Relaxed structures from a DFT study of MoF6 adsorbed on Co(0001), with a full layer of H in fcc hollows

They can include metastable forms and reference structures, such as a clean host or a free molecule. Learned potentials proposed many of the starting structures, and made any amorphous part.

A slab (Co64F6H16Mo, net moment 113.2 μB), relaxed in r2SCAN+rVV10 with the first 32 atoms held:
87
Lattice="9.8533 0 0 -4.9267 8.5332 0 0 0 25" pbc="T T F"
Co 0 1.422 6
Co 2.463 1.422 6
Co 4.927 1.422 6
Co 7.39 1.422 6
Co -1.232 3.556 6
Co 1.232 3.556 6
Co 3.695 3.556 6
Co 6.158 3.556 6
Co -2.463 5.689 6
Co 0 5.689 6
Co 2.463 5.689 6
Co 4.927 5.689 6
Co -3.695 7.822 6
Co -1.232 7.822 6
Co 1.232 7.822 6
Co 3.695 7.822 6
Co 1.232 0.711 8.001
Co 3.695 0.711 8.001
Co 6.158 0.711 8.001
Co 8.622 0.711 8.001
Co 0 2.844 8.001
Co 2.463 2.844 8.001
Co 4.927 2.844 8.001
Co 7.39 2.844 8.001
Co -1.232 4.978 8.001
Co 1.232 4.978 8.001
Co 3.695 4.978 8.001
Co 6.158 4.978 8.001
Co -2.463 7.111 8.001
Co 0 7.111 8.001
Co 2.463 7.111 8.001
Co 4.927 7.111 8.001
Co -0.004 1.424 10.052
Co 2.46 1.424 10.052
Co 4.924 1.425 10.054
Co 7.385 1.425 10.054
Co -1.237 3.557 10.054
Co 1.228 3.558 10.053
Co 3.693 3.557 10.054
Co 6.155 3.556 10.054
Co -2.467 5.69 10.052
Co -0.004 5.691 10.053
Co 2.46 5.691 10.053
Co 4.923 5.69 10.052
Co -3.699 7.824 10.054
Co -1.235 7.824 10.052
Co 1.228 7.826 10.054
Co 3.691 7.824 10.052
Co 1.23 0.716 12.024
Co 3.699 0.715 12.032
Co 6.156 0.708 12.037
Co 8.613 0.715 12.032
Co -0.006 2.848 12.031
Co 2.465 2.848 12.03
Co 4.922 2.848 12.037
Co 7.391 2.847 12.035
Co -1.232 4.974 12.031
Co 1.229 4.979 12.037
Co 3.694 4.973 12.031
Co 6.155 4.971 12.032
Co -2.462 7.111 12.025
Co 0.003 7.115 12.031
Co 2.457 7.115 12.031
Co 4.922 7.11 12.024
H 2.474 0.009 12.929
H 9.841 0.008 12.928
H 1.231 2.153 12.938
H -1.214 6.389 12.936
H 3.677 6.39 12.936
H 6.158 6.385 12.928
H -1.226 2.13 12.963
H 3.691 2.13 12.962
H 6.158 2.133 12.956
H -2.464 4.273 12.961
H 0 4.266 12.962
H 2.464 4.267 12.959
H 4.927 4.272 12.966
H 1.232 6.4 12.96
H -0.006 8.531 12.965
H 2.469 8.531 12.965
F -2.38 7.092 15.133
F 4.854 7.078 15.144
F 1.219 0.806 15.152
Mo -3.691 7.828 16.244
F 6.172 6.289 17.242
F 9.773 0.044 17.287
F 2.553 0.068 17.265

A slab (Co64F6H16Mo, net moment 113.2 μB), relaxed in r2SCAN+rVV10 with the first 32 atoms held:
87
Lattice="9.8533 0 0 -4.9267 8.5332 0 0 0 25" pbc="T T F"
Co 0 1.422 6
Co 2.463 1.422 6
Co 4.927 1.422 6
Co 7.39 1.422 6
Co -1.232 3.556 6
Co 1.232 3.556 6
Co 3.695 3.556 6
Co 6.158 3.556 6
Co -2.463 5.689 6
Co 0 5.689 6
Co 2.463 5.689 6
Co 4.927 5.689 6
Co -3.695 7.822 6
Co -1.232 7.822 6
Co 1.232 7.822 6
Co 3.695 7.822 6
Co 1.232 0.711 8.001
Co 3.695 0.711 8.001
Co 6.158 0.711 8.001
Co 8.622 0.711 8.001
Co 0 2.844 8.001
Co 2.463 2.844 8.001
Co 4.927 2.844 8.001
Co 7.39 2.844 8.001
Co -1.232 4.978 8.001
Co 1.232 4.978 8.001
Co 3.695 4.978 8.001
Co 6.158 4.978 8.001
Co -2.463 7.111 8.001
Co 0 7.111 8.001
Co 2.463 7.111 8.001
Co 4.927 7.111 8.001
Co -0.004 1.423 10.051
Co 2.461 1.423 10.052
Co 4.924 1.425 10.053
Co 7.386 1.425 10.053
Co -1.236 3.558 10.053
Co 1.229 3.558 10.051
Co 3.693 3.558 10.053
Co 6.156 3.559 10.054
Co -2.468 5.69 10.054
Co -0.004 5.691 10.053
Co 2.461 5.691 10.053
Co 4.925 5.69 10.054
Co -3.698 7.823 10.053
Co -1.235 7.823 10.052
Co 1.229 7.824 10.056
Co 3.692 7.823 10.052
Co 1.23 0.704 12.023
Co 3.7 0.709 12.029
Co 6.156 0.711 12.037
Co 8.615 0.711 12.03
Co 2.47 2.85 12.022
Co 4.927 2.846 12.032
Co 7.388 2.846 12.033
Co -0.01 2.85 12.023
Co -1.234 4.979 12.033
Co 1.229 4.983 12.03
Co 3.696 4.98 12.032
Co 6.156 4.98 12.041
Co -2.465 7.107 12.031
Co -0.001 7.113 12.036
Co 2.463 7.112 12.036
Co 4.925 7.107 12.032
H 1.23 2.138 12.9
H 3.707 2.12 12.942
H 8.613 2.122 12.947
H 0.004 4.28 12.946
H 2.459 4.284 12.942
H -2.442 8.526 12.938
H 4.906 8.526 12.938
H 4.926 0 12.965
H 7.391 0.001 12.962
H 6.159 2.134 12.959
H -2.458 4.263 12.963
H 4.921 4.263 12.964
H -3.695 6.408 12.967
H -1.232 6.399 12.959
H 1.232 6.398 12.961
H 3.697 6.399 12.96
F 1.234 0.619 15.09
F 2.539 2.883 15.137
F -0.052 2.885 15.176
Mo 1.257 2.097 16.242
F 2.609 1.313 17.2
F -0.064 1.321 17.251
F 1.279 3.573 17.343

A slab (Co64F6H16Mo, net moment 114 μB), relaxed in r2SCAN+rVV10 with the first 32 atoms held:
87
Lattice="9.8533 0 0 -4.9267 8.5332 0 0 0 25" pbc="T T F"
Co 0 1.422 6
Co 2.463 1.422 6
Co 4.927 1.422 6
Co 7.39 1.422 6
Co -1.232 3.556 6
Co 1.232 3.556 6
Co 3.695 3.556 6
Co 6.158 3.556 6
Co -2.463 5.689 6
Co 0 5.689 6
Co 2.463 5.689 6
Co 4.927 5.689 6
Co -3.695 7.822 6
Co -1.232 7.822 6
Co 1.232 7.822 6
Co 3.695 7.822 6
Co 1.232 0.711 8.001
Co 3.695 0.711 8.001
Co 6.158 0.711 8.001
Co 8.622 0.711 8.001
Co 0 2.844 8.001
Co 2.463 2.844 8.001
Co 4.927 2.844 8.001
Co 7.39 2.844 8.001
Co -1.232 4.978 8.001
Co 1.232 4.978 8.001
Co 3.695 4.978 8.001
Co 6.158 4.978 8.001
Co -2.463 7.111 8.001
Co 0 7.111 8.001
Co 2.463 7.111 8.001
Co 4.927 7.111 8.001
Co -0.004 1.423 10.054
Co 2.459 1.424 10.053
Co 4.925 1.424 10.053
Co 7.388 1.423 10.054
Co -1.235 3.556 10.053
Co 1.228 3.557 10.053
Co 3.692 3.557 10.056
Co 6.156 3.556 10.053
Co -2.467 5.69 10.052
Co -0.002 5.69 10.052
Co 2.461 5.691 10.053
Co 4.923 5.691 10.053
Co -3.699 7.824 10.053
Co -1.235 7.825 10.052
Co 1.23 7.824 10.054
Co 3.692 7.825 10.055
Co 1.228 0.713 12.032
Co 3.694 0.716 12.032
Co 6.158 0.713 12.033
Co 8.62 0.713 12.041
Co -0.002 2.842 12.032
Co 2.462 2.845 12.035
Co 4.925 2.846 12.036
Co 7.389 2.842 12.032
Co -1.233 4.971 12.023
Co 1.234 4.977 12.031
Co 3.694 4.978 12.036
Co 6.152 4.977 12.031
Co -2.473 7.116 12.023
Co 0.006 7.116 12.024
Co 2.463 7.113 12.033
Co 4.923 7.113 12.032
H 2.467 0.016 12.945
H 4.922 0.014 12.947
H 0.019 4.26 12.943
H 7.371 4.261 12.94
H -1.231 6.403 12.904
H 1.242 6.388 12.948
H 6.147 6.388 12.945
H -1.231 2.141 12.965
H 1.231 2.132 12.959
H 3.695 2.132 12.961
H 6.16 2.132 12.959
H 2.463 4.267 12.962
H 4.928 4.267 12.964
H 3.695 6.401 12.958
H -4.921 8.53 12.964
H 2.459 8.53 12.964
F -1.24 4.894 15.118
F -2.539 7.147 15.147
F 0.053 7.147 15.173
Mo -1.253 6.377 16.258
F -2.6 5.609 17.239
F 0.074 5.613 17.27
F -1.262 7.859 17.348

A slab (Co64F6H16Mo, net moment 112.4 μB), relaxed in r2SCAN+rVV10 with the first 32 atoms held:
87
Lattice="9.8533 0 0 -4.9267 8.5332 0 0 0 25" pbc="T T F"
Co 0 1.422 6
Co 2.463 1.422 6
Co 4.927 1.422 6
Co 7.39 1.422 6
Co -1.232 3.556 6
Co 1.232 3.556 6
Co 3.695 3.556 6
Co 6.158 3.556 6
Co -2.463 5.689 6
Co 0 5.689 6
Co 2.463 5.689 6
Co 4.927 5.689 6
Co -3.695 7.822 6
Co -1.232 7.822 6
Co 1.232 7.822 6
Co 3.695 7.822 6
Co 1.232 0.711 8.001
Co 3.695 0.711 8.001
Co 6.158 0.711 8.001
Co 8.622 0.711 8.001
Co 0 2.844 8.001
Co 2.463 2.844 8.001
Co 4.927 2.844 8.001
Co 7.39 2.844 8.001
Co -1.232 4.978 8.001
Co 1.232 4.978 8.001
Co 3.695 4.978 8.001
Co 6.158 4.978 8.001
Co -2.463 7.111 8.001
Co 0 7.111 8.001
Co 2.463 7.111 8.001
Co 4.927 7.111 8.001
Co -0.004 1.416 10.045
Co 2.462 1.414 10.036
Co 4.926 1.415 10.045
Co 1.198 3.54 10.023
Co 3.724 3.537 10.018
Co -1.242 3.559 10.044
Co 6.163 3.561 10.048
Co -0.01 5.696 10.034
Co 2.458 5.727 10.019
Co 4.935 5.696 10.04
Co 1.223 7.83 10.045
Co 3.7 7.827 10.049
Co 7.388 1.424 10.058
Co -2.467 5.693 10.053
Co -3.696 7.821 10.054
Co -1.237 7.822 10.055
H 2.468 4.269 11.079
Co 1.23 0.688 12.023
Co 3.694 0.7 12.023
Co 8.612 0.708 12.05
Co -0.033 2.826 12.007
Co 4.962 2.827 12.013
Co 7.382 2.841 12.049
Co -1.253 4.989 12.02
Co 3.714 4.992 12.042
Co 6.175 4.978 12.032
Co -2.462 7.115 12.036
Co -0.011 7.118 12.02
Co 4.935 7.127 12.031
Co 2.465 7.154 12.014
Co 6.169 0.718 12.055
Co 2.464 2.837 12.062
Co 1.224 4.986 12.065
H 1.221 2.095 12.903
H 3.727 2.126 12.926
H 4.945 4.248 12.934
H -0.037 4.274 12.905
H 1.243 6.431 12.928
H 3.69 6.425 12.933
H -0.008 0.019 12.968
H 4.938 0.006 12.952
H 7.391 0.015 12.997
H 6.172 2.126 12.993
H 8.587 2.113 12.965
H -2.45 4.252 12.971
H -3.684 6.405 12.952
H -1.24 6.402 12.956
H -2.466 8.524 12.962
F 2.405 4.229 13.845
F 0.267 2.988 15.066
F 2.747 2.327 15.495
F 0.933 5.466 15.507
Mo 1.79 3.866 15.774
F 3.319 4.744 16.382
F 1.237 3.544 17.492

A slab (Co64F6H16Mo, net moment 113.2 μB), relaxed in r2SCAN+rVV10 with the first 32 atoms held:
87
Lattice="9.8533 0 0 -4.9267 8.5332 0 0 0 25" pbc="T T F"
Co 0 1.422 6
Co 2.463 1.422 6
Co 4.927 1.422 6
Co 7.39 1.422 6
Co -1.232 3.556 6
Co 1.232 3.556 6
Co 3.695 3.556 6
Co 6.158 3.556 6
Co -2.463 5.689 6
Co 0 5.689 6
Co 2.463 5.689 6
Co 4.927 5.689 6
Co -3.695 7.822 6
Co -1.232 7.822 6
Co 1.232 7.822 6
Co 3.695 7.822 6
Co 1.232 0.711 8.001
Co 3.695 0.711 8.001
Co 6.158 0.711 8.001
Co 8.622 0.711 8.001
Co 0 2.844 8.001
Co 2.463 2.844 8.001
Co 4.927 2.844 8.001
Co 7.39 2.844 8.001
Co -1.232 4.978 8.001
Co 1.232 4.978 8.001
Co 3.695 4.978 8.001
Co 6.158 4.978 8.001
Co -2.463 7.111 8.001
Co 0 7.111 8.001
Co 2.463 7.111 8.001
Co 4.927 7.111 8.001
Co -0.003 1.424 10.051
Co 2.461 1.424 10.053
Co 4.924 1.426 10.055
Co 7.386 1.424 10.052
Co -1.236 3.557 10.052
Co 1.23 3.558 10.052
Co 3.693 3.557 10.054
Co 6.154 3.557 10.054
Co -2.467 5.689 10.054
Co -0.003 5.69 10.056
Co 2.461 5.689 10.054
Co 4.923 5.689 10.054
Co -3.697 7.824 10.052
Co -1.234 7.824 10.052
Co 1.228 7.824 10.053
Co 3.691 7.823 10.05
Co 1.237 0.716 12.023
Co 3.698 0.714 12.031
Co 6.153 0.714 12.032
Co 8.613 0.716 12.02
Co 2.466 2.847 12.032
Co 4.925 2.843 12.041
Co 7.385 2.846 12.032
Co -0.002 2.852 12.028
Co -1.232 4.978 12.037
Co 1.229 4.978 12.037
Co 3.693 4.978 12.033
Co 6.157 4.979 12.033
Co -2.462 7.106 12.03
Co -0.001 7.113 12.037
Co 2.46 7.107 12.031
Co 4.926 7.1 12.024
H -1.227 2.153 12.939
H 1.227 2.154 12.939
H 3.683 6.398 12.95
H -2.445 8.519 12.936
H 2.448 8.521 12.938
H 4.925 8.526 12.9
H 4.927 0.001 12.961
H 3.688 2.129 12.967
H 6.165 2.129 12.967
H 0.001 4.263 12.966
H 2.465 4.266 12.959
H 4.927 4.271 12.96
H 7.389 4.265 12.958
H -3.683 6.399 12.952
H -1.233 6.401 12.962
H 1.233 6.4 12.962
F 1.321 0.756 15.081
F 8.554 0.779 15.106
F 4.905 7.063 15.208
Mo 0.012 0.079 16.238
F 0.024 1.668 17.15
F -3.6 7.867 17.28
F 3.633 7.932 17.345

A slab (Co64F6H16Mo, net moment 113.2 μB), relaxed in r2SCAN+rVV10 with the first 32 atoms held:
87
Lattice="9.8533 0 0 -4.9267 8.5332 0 0 0 25" pbc="T T F"
Co 0 1.422 6
Co 2.463 1.422 6
Co 4.927 1.422 6
Co 7.39 1.422 6
Co -1.232 3.556 6
Co 1.232 3.556 6
Co 3.695 3.556 6
Co 6.158 3.556 6
Co -2.463 5.689 6
Co 0 5.689 6
Co 2.463 5.689 6
Co 4.927 5.689 6
Co -3.695 7.822 6
Co -1.232 7.822 6
Co 1.232 7.822 6
Co 3.695 7.822 6
Co 1.232 0.711 8.001
Co 3.695 0.711 8.001
Co 6.158 0.711 8.001
Co 8.622 0.711 8.001
Co 0 2.844 8.001
Co 2.463 2.844 8.001
Co 4.927 2.844 8.001
Co 7.39 2.844 8.001
Co -1.232 4.978 8.001
Co 1.232 4.978 8.001
Co 3.695 4.978 8.001
Co 6.158 4.978 8.001
Co -2.463 7.111 8.001
Co 0 7.111 8.001
Co 2.463 7.111 8.001
Co 4.927 7.111 8.001
Co -0.004 1.423 10.052
Co 2.46 1.424 10.056
Co 4.923 1.423 10.052
Co 7.386 1.423 10.053
Co -1.235 3.557 10.051
Co 1.229 3.558 10.053
Co 3.69 3.558 10.053
Co 6.154 3.557 10.051
Co -2.467 5.692 10.051
Co -0.003 5.691 10.054
Co 2.46 5.692 10.054
Co 4.922 5.691 10.054
Co -3.7 7.824 10.053
Co -1.234 7.824 10.053
Co 1.229 7.823 10.054
Co 3.69 7.823 10.054
Co 1.23 0.713 12.037
Co 3.693 0.712 12.036
Co 6.156 0.708 12.032
Co 8.619 0.708 12.03
Co 0.005 2.844 12.031
Co 2.46 2.844 12.035
Co 4.919 2.844 12.03
Co 7.387 2.837 12.022
Co -1.225 4.983 12.023
Co 1.231 4.98 12.032
Co 3.692 4.98 12.032
Co 6.148 4.983 12.023
Co -2.466 7.117 12.031
Co 0 7.113 12.032
Co 2.461 7.113 12.042
Co 4.922 7.113 12.032
H -1.212 2.127 12.937
H 6.137 2.127 12.939
H -2.463 4.27 12.901
H 0.011 4.254 12.946
H 4.915 4.254 12.946
H -3.691 6.415 12.945
H -1.237 6.415 12.944
H 4.928 -0.001 12.96
H 7.39 0.008 12.966
H 1.229 2.133 12.966
H 3.697 2.134 12.962
H 2.464 4.268 12.956
H 1.226 6.397 12.964
H 3.7 6.396 12.965
H -4.927 8.532 12.958
H -2.464 8.532 12.964
F 7.396 2.741 15.099
F -1.165 5.014 15.162
F 6.084 5.004 15.154
Mo 7.386 4.225 16.239
F -1.139 3.446 17.238
F 6.056 3.434 17.226
F -2.477 5.72 17.31
